First-principles data

Calculations on cleavage fracture on a (111) plane decorated with Pt_Rh substitutional defects in Rh (space group Fm3̄m) (Pt areal density 4.0 nm⁻², i.e. 1 per 4 in-plane primitive cells, uncharged cell, interlayer spacing 2.19 Å at the cut) with PBEsol on rescaled r2SCAN geometries (remark: the same calculation in r2SCAN missed its lab check; may be of another magnetic state) yield a change in the relaxed work of separation per Pt atom (its segregation energy from the crystal to the new surface, negative if it embrittles) of -0.37 eV and a relative change in the relaxed work of separation (from the pure crystal's) of -4.9 %.